DFT results

compound & symmetry & method & elastic constant (C11) [GPa] & elastic constant (C12) [GPa] & elastic constant (C13) [GPa] & elastic constant (C33) [GPa] & elastic constant (C44) [GPa] \\
\hline
In3Pd2RhY3 & P-62m & DFT (r2SCAN) & 130 & 87.6 & 85.9 & 106 & 40.9 \\